Calculated properties

At the r²SCAN level, an isolated 3.05 nm thick (10-10) slab of tantalum nitride (space group P-6m2, no. 187) (24 atomic layers thick, inequivalent surfaces, Ta termination on top) shows a Fermi-level DOS per atom of 0.157 states/(eV atom).

According to HSE06, Cd on B's site beside a vacancy of N in free-standing monolayer h-BN (remark: depends on the cell's size; a lower bound, as the guest's own compounds aren't counted; not checked against measurements) has a defect formation energy in the neutral charge state, B-rich limit, hcp Cd reference of 6.98 eV and a defect formation energy in the neutral charge state, N-rich limit, hcp Cd reference of 6.98 eV.

According to HSE06, an H interstitial near the Al2SiO5/GaN(0001) interface (a-Al2SiO5/GaN(000-1) (N face) interface 2, 2.8 Å into the a-Al2SiO5, 1 O bonded at q = +1, 1 Al bonded at q = -1) (remark: one site in one model; this method missed its lab check) has an isotropic 1H hyperfine parameter at the most spin-polarized atom in charge state 0 of 1436.5 MHz.

At the HSE06 on r2SCAN geometries level, heavily magnesium-doped GaAlAs2 (P-4m2) with 12.5% aluminum-site substitution (1.4×10²¹ cm⁻³) (ordered alloy, periodically repeated neutral dopants, lattice constants fixed at the undoped r2SCAN values, no SOC) (remark: this method missed its lab check) shows a rigid-band optical effective mass of the undoped host along the c axis at the same hole density of 0.493 m0 and a hole optical effective mass perpendicular to c from the rigid bands of the pristine host at equal carrier density of 0.495 m0.

At the r²SCAN level, an O atom (bonded to 3 In; to 3 In and 1 Zn without the defect; 2.60 Å from the defect) at an O vacancy holding one H (charge -1; as H on metal; the missing O was bonded to 1 In and 2 Zn; nearest metals Zn at 1.8 Å, In at 2.4 Å, Zn at 2.4 Å, In at 3.4 Å and Zn at 3.7 Å) in amorphous In-Zn oxide (In:Zn = 1:1) (remark: not checked against measurements; a learned potential made the glass; it may ionize in a larger cell; metals trap two of the electrons, and in HSE06 such forms are almost never as stable as charge +1; without the cell's charged background, about 0.2 eV higher per unit of positive charge; with the core hole its sign may differ) shows an initial-state contribution to the O 1s binding energy shift from the average over O atoms in the defect-free film of -0.05 eV and an initial-state O 1s core-level binding energy shift relative to the same atom in the defect-free structure of -0.11 eV.

At the DD-PBE0 on HSE06 geometries level, O on P's site next to a vacancy of Ga in zinc-blende GaP (space group F-43m) (charge 0, spin 1, about C3v symmetry, nucleus: Ga with 4 P at 2.36 to 2.37 Å, 4.6 Å from the atom with the most spin, mean of 6 alike) (remark: the isotropic part lacks core polarization) shows an A_iso(⁶⁹Ga) of -4.37 MHz and a b(⁶⁹Ga) (axial hf term, A∥ = a + 2b) of -0.12 MHz.

At the optB88-vdW//rev-vdW-DF2 level, the reaction HCOOH* → CHOH* + O* on Ru(0001) precovered with 1.3 hfac per nm² (1.59 nm² cell, hfac: hexafluoroacetylacetonate) (remark: not checked against measurements; an adsorbed state may be short-lived) shows a reaction energy for separately adsorbed reactants and products of -0.46 eV.

According to r2SCAN molecular dynamics, one impact of a neutral 35 eV Ar atom on (2×1)-reconstructed Si0.5Ge0.5(100) surface with every dimer atom capped by a single Cl (incidence normal to the surface, impact site 0.1 Å from the uppermost Si atom, passing 0.64 Å from Cl sitting 1.9 Å above the top and 0.10 Å from Si sitting at the top, target at 0 K) (remark: the slab is thin for this impact; one trajectory, not a mean) has an Ar projectile depth at deepest penetration (from the topmost host atom, positive downward) of -1.66 Å.